Benchmark for OsSbTe (P21/c)

Density. Calculations give 10.96 g/cm³ with r2SCANh, 11.06 g/cm³ with HSE06, 10.91 g/cm³ with r2SCAN+rVV10, 10.82 g/cm³ with r2SCAN and 10.64 g/cm³ with PBE. In the lab it is 10.96 g/cm³ (arsenopyrite type, 298 K, X-ray density).